Formula & Symmetry & Theory & Spin contribution to the magnetization [T] & lab value \\
\hline
cubic GaMnCrV & F-43m & r²SCAN + SOC & 0.68 & - \\
tetragonal Al4Rh5Mn & P4/mmm & r²SCAN + SOC & 0.41 & - \\
half-Heusler FeTiSb & - & r²SCAN + SOC & 0.21 & - \\
cubic FeMnTiSi & F-43m & r²SCAN + SOC & 0.25 & - \\
Y2MnAg & P4/mmm & r²SCAN + SOC & 0.48 & - \\
cubic Nb2TiHf & F-43m & r²SCAN + SOC & 0.21 & - \\
full-Heusler HfCo2Si & - & r²SCAN + SOC & 0.45 & - \\
cubic PdFe4V & F-43m & r²SCAN + SOC & 1.23 & - \\
CsCl-type CoSi & - & r²SCAN + SOC & 0.52 & - \\
cubic InCo4Ti & F-43m & r²SCAN + SOC & 0.91 & - \\
tetragonal CuMnCaAs2 & I-4m2 & r²SCAN + SOC & 0.49 & - \\
tetragonal RhFe4 & I4/mmm & r²SCAN + SOC & 2.31 & Fe0.8Rh0.2 (alloy): saturation moment per atom 2.42 μB \\
cubic AuNi4Y & F-43m & r²SCAN + SOC & 0.19 & - \\
cubic InFeV6 & Pm-3 & r²SCAN + SOC & 0.11 & - \\
Co3Ge & Pm-3m & r²SCAN + SOC & 1.22 & - \\
rhombohedral Ga2Co5Y2 & R-3m & r²SCAN + SOC & 0.23 & - \\